| Compound | Space group | Case | Theory | Remark | Result |
|---|---|---|---|---|---|
| Mg_4 cluster on α-cristobalite SiO2(101) functionalized with F at 4.9 per nm² | - | no reaction with the surface | HSE06+D3(BJ)//r²SCAN+rVV10 | the same calculation in r2SCAN+rVV10 missed its lab check; the flat form may be barely stable, or a saddle; the flat form isn't level | energy of the heaped or upright form less the flat-lying form -0.48 eV |
| OH-terminated α-Al2O3(0001) with 15.3 bridging OH nm⁻² | - | band of the O-H stretch of weakly hydrogen-bonded OH bonded to two Al (the lower in wavenumber of 2 such; one mode per cell) at the reacting site before the step O-SiMe3* + AlMe3 → O-AlMe2* + SiMe4 (earlier: SiMe3(NMe2) binds at O-H and loses NMe2 as HNMe2), simulation cell of 1.4 nm² | DFT (PBEsol) | not checked against measurements | infrared intensity (per cell, field normal to the surface) 50 km/mol |
| HfZrO4 | No. 7 | Mg-Sr pair (Mg_Hf–Sr_Hf), polar orthorhombic phase, Hf and Zr in alternate (001) planes, charge -1, spin 1/2, about C1 symmetry, nucleus: Mg with 7 O at 1.92 to 2.31 Å, part of the defect, 2.13 Å from the atom with the most spin | PBEsol on HSE06 geometries | this charge is never the stable one | quadrupole coupling eQVzz/h of ²⁵Mg -9.33 MHz; net spin on the atom (in its Voronoi cell) -0.003 electrons |
| amorphous oxide of Ga and Zn in the atomic ratio 1:1 | - | metal atom (of those within 4 Å) whose 1s level changes most at interstitial H (charge +1) | HSE06 on r²SCAN geometries | such values missed their lab check; a learned potential made the glass; some sites include a lasting rearrangement of the glass | size of the quadrupole coupling C_Q of ⁷¹Ga (highest of 18 sites where that is Ga) 29.0 MHz; scatter (1σ) of the size of the quadrupole coupling C_Q of ⁷¹Ga (over 18 sites where that is Ga) 7.1 MHz; size of the quadrupole coupling C_Q of ⁷¹Ga (mean over the 14 sites where it's bonded to 4 O) 15.7 MHz; size of the quadrupole coupling C_Q of ⁷¹Ga (mean over the 4 sites where it's bonded to 5 O) 20.5 MHz |